With r2SCAN+SOC, we obtain for ordered Sn₀.₃₇₅Si₀.₁₂₅Ge₀.₅ (P3m1) (remark: doubtful: it includes the strain energy of another functional's geometry) a formation enthalpy of 0.14 eV atom⁻¹.
With PBE, we obtain for Mn2Pd3Si2 (Pbam) a formation enthalpy of -0.34 eV atom⁻¹.
With PBE+D3(BJ), we obtain for WMoP2Cl2 (P-6m2) a formation enthalpy of -0.05 eV atom⁻¹.
With PET-MAD-S 1.6 (machine-learned potential), we obtain for ordered Hg₀.₅Zn₀.₅Se (P3m1) a formation enthalpy of -0.53 eV atom⁻¹.
With PBEsol, we obtain for Sr₂SnPbO₆ (P4mm) a formation enthalpy of -2.00 eV atom⁻¹.
Calculations on BaSrMgTeO6 (F-43m) with SevenNet-0 (machine-learned potential) yield a formation enthalpy of -2.32 eV atom⁻¹.
With WC, we obtain for ordered Sc₀.₇₅Al₀.₂₅N (C2/m) (remark: doubtful: it includes the strain energy of another functional's geometry) a formation enthalpy of -2.11 eV atom⁻¹.
With PBE, we obtain for YAl₂Si₂ (P3̄m1) (remark: doubtful: it includes the strain energy of another functional's geometry) a formation enthalpy of -0.38 eV atom⁻¹.
Calculations on Cd2ZrSnO6 (P4/mmm) with MACE-MPA-0 (machine-learned potential) yield a formation enthalpy of -1.76 eV atom⁻¹.
With PET-OMAD-S (machine-learned potential), we obtain for In₂Te₅ (I4/m) a formation enthalpy of -0.20 eV atom⁻¹. Experiment gives In2Te5 (phase not stated) a formation enthalpy of -191.7 kJ/mol, or -0.2838 eV/atom.
Calculations on Rb7VAs4 (Pmn21) with PBE yield a formation enthalpy of -0.36 eV atom⁻¹.
With MACE-MPA-0 (machine-learned potential), we obtain for Mg₄Zn₃O₇ (C2/m) (C2/m-ordered, unlike-pair fraction 48%) a formation enthalpy of -2.24 eV atom⁻¹.
Calculations on HfTi₂VO₈ (Pm) with r2SCAN+D3(BJ)-ATM (remark: doubtful: it includes the strain energy of another functional's geometry) yield a formation enthalpy of -3.24 eV atom⁻¹.
With optB88-vdW, we obtain for CuIn (R-3m) (remark: doubtful: it includes the strain energy of another functional's geometry) a formation enthalpy of 0.18 eV atom⁻¹.
Calculations on TiVNi₂Al (P4₂/mnm) with PBE yield a formation enthalpy of -0.37 eV atom⁻¹.
With PBE, we obtain for InGa₂N₂Sb (Imm2) a formation enthalpy of -0.04 eV atom⁻¹.
With PBEsol, we obtain for CsRbSnI₆ (F4̄3m) a formation enthalpy of -1.12 eV atom⁻¹.
With PET-OMat-S (machine-learned potential), we obtain for Ta₄Co₆AgCu (Cm) a formation enthalpy of -0.01 eV atom⁻¹.
Calculations on Hf₂Zr₃NbN₆ (P3m1) with r2SCAN (remark: doubtful: it includes the strain energy of another functional's geometry) yield a formation enthalpy of -1.77 eV atom⁻¹.
Calculations on CuPdSn (I4/mmm) with PBEsol yield a formation enthalpy of -0.30 eV atom⁻¹.
With vdW-DF-cx, we obtain for ZnSiN₂ (P6̄m2) a formation enthalpy of 0.16 eV atom⁻¹.
With LDA, we obtain for CaNTe₃ (R3̄) (remark: doubtful: it includes the strain energy of another functional's geometry) a formation enthalpy of -0.24 eV atom⁻¹.
With PBEsol, we obtain for Mo4RuCo (R-3m) a formation enthalpy of 0.71 eV atom⁻¹.
Calculations on AgCuSn₂ (P3m1) with PBE yield a formation enthalpy of 0.00 eV atom⁻¹.